amorphous 2:3:1 indium-gallium-zinc oxide, Ga atom (neighbours O at 1.79, 1.84, 1.88 and 1.89 Å; nearest metal Ga at 2.96 Å; 1.93 Å from the defect) at an O vacancy (charge +2; the missing O was bonded to 1 In and 2 Ga; nearest metals Ga at 1.9 Å, Ga at 2.3 Å, In at 2.5 Å, In at 3.0 Å and Ga at 3.2 Å) | LAK ΔSCF on r2SCAN geometries (remark: not checked against measurements; a learned potential made the glass; without the cell's charged background, about 0.2 eV higher per unit of positive charge) | Ga 2p chemical shift in binding energy, referenced to the average of all Ga sites in the defect-free film 0.38 eV
Pt(CH₃)₂F₄ + Al(CH₃)₃ → Pt(CH₃)₃F₃ + Al(CH₃)₂F (gas-phase ligand exchange) | ωB97X-D3(BJ) | S(TS) − S(separated reactants) at 298 K and 1 bar on the singlet spin surface -206.3 J/(mol K) | ΔZPVE from the separated reactants to the singlet TS 11.1 kJ mol⁻¹